Computed values

Calculations on a lone tungsten adatom on a pseudomorphic Ir monolayer film on Cu(111) with r2SCAN+rVV10 (remark: this method missed its lab check on metal adatoms; the adatom is metastable, as it's lower once it enters or rearranges the surface; the adatom is partly embedded, or the surface buckles under it; the added element's arrangement is assumed) yield a ΔE_ads from the free atom (negative = exothermic) of -6.695 eV.
With PBEsol, we obtain for a lone cobalt adatom on a pseudomorphic Re monolayer film on Ru(0001) (remark: the same calculation in r2SCAN+rVV10 missed its lab check on metal adatoms; the added element's arrangement is assumed) a ΔE_ads from the free atom (negative = exothermic) of -5.184 eV.